{"compound": "cubic Y2O3", "space_group": "Ia-3, no. 206", "system": "N substitutional on O complexed with a Si substitutional on Y, charge +3, spin 1/2, on the Y site with 6 O at a mean 2.28 Å, about C1 symmetry, nucleus: Y with 6 O at 2.17 to 2.66 Å, 3.48 Å from the atom with the most spin", "method": "HSE06", "remark": "the isotropic part lacks core polarization", "yttrium-89 principal hyperfine coupling closest to zero [MHz]": -3.39, "⁸⁹Y principal hyperfine coupling constant (intermediate in magnitude) [MHz]": -3.40, "largest-magnitude principal component of A(⁸⁹Y) [MHz]": -5.82}